compound, symmetry, case, theory, computed band gap Eg [eV]
Hg2Cd3Se5, "I-4m2, #119", -1% uniaxial strain along [100], hybrid DFT (HSE06), 0.68
Cu3CsSe2, "P-3m1, #164", -, DFT (LDA), 1.48